Calculated properties

crystal	symmetry	case	method	remark	result
In₅Ga₂PSb₆	Cm	neutral gallium vacancy (V_Ga) (site 1 of 2), 42 atoms per supercell, pure elements as reference	BEEF-vdW	doubtful: it includes the strain energy of another functional's geometry	defect formation energy 1.9 eV
CdSbAsO5	P-1	-	r2SCAN meta-GGA	-	photon energy at which the absorption coefficient reaches 10 μm⁻¹ 3.988 eV; optical reflectance for 589 nm light 12.70 %; 589 nm refractive index 2.108; 589 nm extinction coefficient 0.000; 193 nm refractive index 2.061; 193 nm extinction coefficient 1.008
CoPd₂	C2/m	(001)-oriented surface, film thickness 5.9 Å	PBEsol+DMFT	-	calculated bandgap energy 0.0 eV
NbPd₂	Immm	(010)-oriented surface, film thickness 11.7 Å	HSE06 hybrid DFT	-	density of electronic states g(E) within roughly 0.2 eV on either side of the Fermi level 0.587 states/eV per atom
Sb₂SeTe₂	-	neutral tellurium-on-selenium antisite defect (Te_Se) in a sheet, 20-atom supercell	HISS	doubtful	E_vac − E_VBM 5.6 eV
CaIn5O8	F-43m	neutral Ca vacancy, 56-atom cell	DFT-LDA	-	density of electronic states g(E) within roughly 0.4 eV on either side of the Fermi level 0.042 states/eV per atom
Ca₃ScCoO₆	R3̄c	nickel-for-cobalt substitution (Ni_Co), 1/4 substitution	PBE0	-	calculated width of the largest electronic gap close to E_F 3.528 eV; calculated energy separation between the highest filled and lowest empty states 0.000 eV; net spin magnetic moment per cell 1 μB; largest local magnetic moment (spin contribution) 1.127 μB
ordered Ba₀.₂₅Sr₀.₂₅Ca₀.₅Te₂	P422	-	AM05	doubtful: it includes the strain energy of another functional's geometry	ΔH_mix relative to BaCaTe₄ (P4/nbm) and SrCaTe₄ (P4/nbm) 1.765 meV atom⁻¹